First-principles data

Calculations on the band of the Si-O stretch of OH bonded to Hf and Si (mixed with the motion of the slab's own bonds; one mode per cell) at the reacting site before the step O-HfCl3* + N2H4 → O-HfCl2(NHNH2)* + HCl (earlier: HfCl4 binds at O-H and loses Cl as HCl) on (101) surface of α-cristobalite SiO₂ with 4.9 Q³ silanols/nm² (cell area 1.6 nm²) with rev-vdW-DF2 yield a mean bond length ⟨r⟩ of the stretching bonds of 1.688 Å.
Calculations on the band of the Hf-N stretch of N bonded to two C and Hf (mixed with the rock of CH3 bonded to N; 3 modes per cell) at the reacting site after the step O-H* + Hf(NEtMe)4 → O-Hf(NEtMe)3* + HNEtMe on Si(100)-(2×1) surface made up of H–Si–Si–OH dimers with all OH groups on one side of the row (cell area 1.2 nm²) with rev-vdW-DF2 (remark: the product may have lower forms) yield a mean bond length ⟨r⟩ of the stretching bonds of 2.044 Å.